First-principles data

Task: estimate the r²SCAN+rVV10 result for Rb4Hf3S14 (C2/c).
Answer: formation enthalpy -1.29 eV/atom

Task: estimate the HSE06 hybrid DFT result for MgGaON (Pca21).
Answer: formation enthalpy -1.56 eV/atom

Task: estimate the r2SCAN meta-GGA result for Co2ZnGa (I4/mmm).
Answer: formation enthalpy -0.07 eV/atom

Task: estimate the r2SCAN meta-GGA result for GeSi3 (P-4m2).
Answer: formation enthalpy 0.01 eV/atom

Task: estimate the r²SCAN+rVV10 result for TaFeSi (Pnma).
Answer: formation enthalpy -0.54 eV/atom

Q: What does r2SCAN meta-GGA give for theta-CuAl2 (I4/mcm)?
A: The formation enthalpy is -0.16 eV/atom.
In experiments on it, the formation enthalpy is -40.2 kJ/mol (θ).

Q: What does r2SCAN meta-GGA give for Mn2BeB2 (Cmmm)?
A: The formation enthalpy is -0.34 eV/atom.

Task: estimate the r2SCAN meta-GGA result for Ba2Sc2O5 (Ima2).
Answer: formation enthalpy -3.42 eV/atom